Computed values

HISS gives In_Hf near the a-HfO2/a-In2O3 interface (at a depth of 0.4 Å in amorphous HfO2 from interface 1, 6-fold coordinated by O) (remark: one site in one model; a metastable level in HSE06; involves a charge at which the stack's own anions bond to each other; the same calculation in HSE06 missed its lab check) a trap energy E_T − E_V for the +1/0 transition, with respect to the a-In2O3 valence band of 2.52 eV.